Computed values

(211) twin boundary of C11b WSi2 with an interstitial B atom, most stable interstitial site, one solute atom per 0.85 nm² by r²SCAN (remark: not checked against measurements) => segregation energy referenced to an interstitial site in bulk WSi2 (negative values favor segregation) -2.11 eV